Computed values

Within r²SCAN, a La_Hf-La_Hf pair in o-HfO2 (#29) (in its lowest form at each charge) (remark: not checked against measurements) is found to have a defect relaxation volume for q = 0 of 27.1 Å^3, a formation energy sensitivity to equibiaxial tensile strain in the (001) plane for the defect with charge 0, ∂E_form/∂ε of -497 meV/% and a dE_f/dε (uniaxial stress ∥ [100], tensile ε > 0, q = 0) of -142 meV/%. Within TASK on r²SCAN geometries, InSb (F-43m) with Se on 3.12% of the Sb sites (4.5×10²⁰ cm⁻³) (periodic array of neutral dopants, at the undoped r2SCAN+rVV10 lattice, no spin-orbit coupling) (remark: the same calculation in HSE06 missed its lab check; the sampled k-points may miss some valleys) is found to have an electron optical mass of 0.209 m_0 and an unscreened plasma frequency of 1.72 eV. Within HSE06 on r²SCAN+rVV10 geometries, 2H-MoS2 (P63/mmc) with V on 3.12% of the Mo sites (5.8×10²⁰ cm⁻³) (bulk layered crystal, periodic array of neutral dopants, at the undoped r2SCAN+rVV10 lattice, no spin-orbit coupling) (remark: not checked against measurements) is found to have a dopant scattering strength for holes 0.48 eV from the band edge at scattering vector 0.57 Å⁻¹, as rms matrix element times cell volume of 120 eV Å³. Within rev-vdW-DF2, CH4(ads) on NbSi2(10-12) with Si termination and a precoverage of 15.6 Si/nm² (1.53 nm² cell) (remark: an adsorbed state may be short-lived; the layer has a lower arrangement that the search missed; the layer is metastable) is found to have a C-H bond length of the adsorbed species of 1.10 Å. Sc on Si's site next to interstitial C in 4H-SiC (P63mc) (4H polytype, charge -2, spin 1/2, on the quasi-cubic site of Si, about Cs symmetry, nucleus: C with 1 C at 1.39 Å, 2 Si at 1.73 to 1.86 Å and 1 Sc at 2.11 Å, part of the defect and with the most spin, mean of 2 alike) was studied in r²SCAN on HSE06 geometries (remark: in a test radical the isotropic part was over 25% off the all-electron value), where its carbon-13 contact hyperfine coupling equals 26.7 MHz and its dipolar part of the ¹³C hyperfine interaction, (A∥ − A_iso)/2 equals 25.0 MHz. Within harmonic transition-state theory on RPBE//rev-vdW-DF2, the reaction Ru(cyclo[C(CHCH3)CHCHCHCH])(dmpd)* → Ru(dmpd)* + cyclo[C(CHCH3)CHCHCHCH]* on Ru(0001) (dmpd: 2,4-dimethylpentadienyl) (remark: an adsorbate's ring lies on the surface, and has nearly left its metal) is found to have a base-10 logarithm of the forward reaction rate constant in s⁻¹ at 200 °C of 8.1, a base-10 logarithm of the forward reaction rate constant in s⁻¹ at 300 °C of 9.0 and a base-10 logarithm of the forward reaction rate constant in s⁻¹ at 400 °C of 9.7. single Mg atom on freestanding monolayer 1H-MoSe2 with one Mo and three adjacent Se atoms removed from the upper face was studied in r²SCAN+rVV10 (remark: this method missed its lab check), where its binding energy at the most stable site, relative to the free atom (positive = bound) equals 2.77 eV, its energy at the penetration transition state, referenced to the free atom equals -2.46 eV, its energy at the most stable site relative to bulk Mg equals -0.96 eV, its E_f of the penetration transition state (μ_Mg = bulk Mg) equals -0.65 eV, its energy of the lowest-energy site referenced to the adatom on the pristine sheet equals -2.34 eV and its transition-state energy of through-layer migration, adatom on the pristine layer as reference equals -2.04 eV. Within TASK, a near-interfacial As DB site (backed by one In and two Ga) with chlorine added to it in the Al2O3/In0.5Ga0.5As(110) heterostructure (0.6 Å into the In0.5Ga0.5As from interface 1, the upper (110) face of In0.5Ga0.5As against Al2O3) (remark: one site in one model; one charge is only metastable; a lower structure may be missing; the passivant doesn't stay bonded at the defect; the defect moves or rebonds away from this site; its depth differs with its charge; the same calculation in HSE06 missed its lab check) is found to have a (0/-1) charge transition level above the VBM of In0.5Ga0.5As of -0.01 eV. Within PBE0-D3(BJ) on a saddle from the learned potential OrbMol-v2, the gas-phase reaction W(CH3O)2Cl3 + CH3OH → W(CH3O)3Cl2 + HCl (remark: not checked against measurements; DFT didn't confirm this saddle; strong spin-orbit coupling is left out) is found to have an electronic energy of the doublet transition state relative to the separated reactants of -9.0 kJ/mol. the gas-phase dissociative electron attachment e⁻ + TiCl3(dmae) → TiCl3⁻ + dmae (dmae: 2-dimethylaminoethoxo) was studied in r²SCAN-D4//ωB97X-D3(BJ) (remark: not checked against measurements), where its thermodynamic threshold (T = 0 K) equals 2.50 eV. gaseous Hf(OMe)4(NHMe2) (name: (dimethylamine)tetramethoxohafnium) was studied in binary-encounter-Bethe (BEB) theory on G0W0 levels//ωB97X-D3(BJ) (remark: not checked against measurements), where its total electron impact ionisation cross-section at 70 eV equals 33.7 Å², its total electron impact ionisation cross-section at 100 eV equals 33.3 Å², its total electron impact ionisation cross-section at 200 eV equals 27.0 Å², its total electron impact ionisation cross-section at 500 eV equals 16.2 Å² and its total electron impact ionisation cross-section at 1000 eV equals 9.86 Å². A Ga atom (bonded to 4 O; 2.30 Å from the defect) at interstitial H (charge -1; as H on metal; nearest metals In at 1.7 Å, Ga at 2.3 Å, Ga at 2.7 Å, Ga at 2.9 Å and Ga at 3.0 Å) in amorphous In-Ga-O with In:Ga = 1:5 was studied in LAK on r²SCAN geometries (remark: such values missed their lab check; a learned potential made the glass; usually not the lowest form at this charge; includes a lasting rearrangement of the glass; the sign means little, as η is near 1), where its C_Q (e²qQ/h) of ⁷¹Ga equals 22.7 MHz. Within HSE06, an O dangling bond (backed by one Si) with Cl in place of the O near the interface of SiO2 on Si0.75Ge0.25(110) strained to Si (5.8 Å into the amorphous SiO2 from interface 1) (remark: one site in one model) is found to have a total spin magnetisation in charge state 0 of 0.00 μ_B, a distance from the Cl atom to its nearest bonded neighbor, Si, in the 0 charge state of 2.029 Å and an IAO partial charge on Cl (charge state 0) of -0.29 e. iridium cluster (n = 5) on a bare monoclinic-phase ZrO2(-111) substrate (unreacted with the surface) was studied in r²SCAN+rVV10 (remark: this method missed its lab check; the flat form isn't level), where its ΔE(upright or heaped − flat-lying) equals -0.54 eV. Within ωB97X-D3(BJ), gaseous MoO2(acac)(OOH) (acac: acetylacetonate) is found to have a dipole moment μ of 5.86 D. The point defect Pb_Mg in rock-salt MgO (charge +2, no free-carrier scattering) was studied in HSE06 (partly with r²SCAN force constants) + T-matrix and Boltzmann transport (remark: the same calculation in r2SCAN missed its lab check on dopants that give free carriers; the defect's scattering is probably a little low), where its threshold defect concentration (10% decrease in lattice thermal conductivity κ_lat, 300 K) equals 1.3e+19 cm⁻³ and its threshold defect concentration (50% decrease in lattice thermal conductivity κ_lat, 300 K) equals 1.9e+20 cm⁻³. Within PBEsol ΔSCF on r²SCAN+rVV10 geometries, a surface Al atom (bonded to 3 N and F; 1.8 Å below the adsorbate-free surface's top heavy atom; one of 2 alike) beside intact adsorbed NH3 on AlN(0001), with three F for every four top Al atoms (coverage 1.00 per nm²) (remark: its lab check passed, but had no case like this; the slab has an unscreened polarization field; the slab's own field lowers the top's lines by roughly 0.55 eV against the substrate's; a bond of the surface opens) is found to have an Al 2p3/2 BE shift from the substrate signal of 0.85 eV. Within r²SCAN, interstitially incorporated W in amorphous GeS2 (charge +4, Fermi level at mid-gap, mean over cells' lowest sites) (remark: not checked against measurements; a learned potential made the glass; the guest binds to a flaw of the glass in some cells) is found to have a formation energy in the W-rich limit (bulk W reference) of 4.20 eV and a solution energy relative to a free W atom of -3.73 eV. Within PBEsol with a finer k-mesh on r²SCAN+rVV10 geometries, a short-circuited TiN(111)/Al0.67Sc0.33N(0001)/TiN(111) capacitor with a wurtzite film and Ti-terminated electrodes (8 cation planes thick, ordered alloy with zigzag chains of the rarer cation, rock-salt TiN strained to fit the film, single domain, with 1/3 F added for each outermost cation at its top interface, polarized toward the top interface) (remark: the same calculation in HSE06 missed its lab check; the electrode is strained by up to 5.6%) is found to have a conduction-band offset from the electrode Fermi level (P away from the interface) of 0.41 eV, an n-type Schottky barrier with polarisation pointing towards the interface of 1.01 eV, a Φp (P pointing away from the interface) of 2.41 eV and a Φp (P pointing toward the interface) of 1.81 eV. the wet-etch step in which H3PO4 in water breaks the Ga-P bond of the GaP cluster model Ga(OH)2(H2O)-PH2 (4 further explicit waters, etchant at 1 mol/L, a path on which the metal first binds the new group) was studied in ωB97M-V/SMD//B3LYP-D4 (remark: this method missed its lab check; the metal has fewer neighbors than in many solids, so may react far more easily than its film; the metal may hold too few waters; ωB97M-V's barriers on metals are below measured ones), where its Gibbs free energy barrier at 25 °C (largest rise from the reactants or any preceding minimum) equals 66.0 kJ/mol and its lg(k/s⁻¹) per bond from Eyring theory at 25 °C and c(etchant) = 1 mol/L equals 1.2. Within HSE06, an O vacancy (charge +1; the missing O was bonded to 2 Ga and 1 Zn; nearest metals Ga at 1.9 Å, Zn at 2.3 Å, Ga at 2.4 Å, Zn at 3.1 Å and Ga at 3.5 Å) in amorphous phase of In-Ga-Zn-O with 1:1:2 cation stoichiometry (remark: not checked against measurements; a learned potential made the glass) is found to have an E(q) − [E(q+1) + E(q−1)]/2 (positive means charge state q is never stable) of 0.09 eV. a short-circuited Ir(111)/Hf0.5Zr0.5O2(111)/Ir(111) capacitor with the film in the ferroelectric Pca2_1 phase (6 cation planes thick, ordered alloy, fcc Ir strained to fit the film, abrupt single-domain model, polarization counted from cubic fluorite, with 1/2 O removed for each outermost cation at its top interface) was studied in LDA on r²SCAN+rVV10 geometries (remark: not checked against measurements), where its Δ[(φn,top + φn,bottom)/2] between polarization states (up − down) equals -0.09 eV and its areal energy difference ΔE/A (polarised up minus polarised down) equals 0.06 J/m². An O atom (bonded to 3 Ga and 1 Zn; to 2 Ga and 2 Zn without the defect; 3.73 Å from the defect) at interstitial H (charge -1; as a hydroxyl; nearest metals Ga at 2.3 Å, Ga at 2.4 Å, Ga at 2.6 Å, Ga at 2.7 Å and Zn at 3.1 Å) in amorphous Ga-Zn oxide (Ga:Zn = 5:1) was studied in LAK on r²SCAN geometries (remark: such values missed their lab check; a learned potential made the glass; metals trap two of the electrons), where its C_Q(¹⁷O) equals -3.66 MHz. the vapor-phase ligand metathesis of RuHCl3 with SiH4 giving RuH2Cl2 and SiH3Cl was studied in transition-state theory with Eckart tunneling on CCSD(T)//ωB97X-D3(BJ) (remark: not checked against measurements; a ground state's spin is unsure; spin-contaminated; needs a change of spin, so may be far slower; a path in another spin may be far faster; its basis overbinds saddles with such heavy atoms, so the barrier is probably too low), where its log10 of the singlet-channel high-pressure limiting rate coefficient in cm³ molecule⁻¹ s⁻¹ at 100 °C equals -14.7, its log10 of the singlet-channel high-pressure limiting rate coefficient in cm³ molecule⁻¹ s⁻¹ at 200 °C equals -14.4, its log10 of the singlet-channel high-pressure limiting rate coefficient in cm³ molecule⁻¹ s⁻¹ at 300 °C equals -14.2 and its log10 of the singlet-channel high-pressure limiting rate coefficient in cm³ molecule⁻¹ s⁻¹ at 400 °C equals -14.0.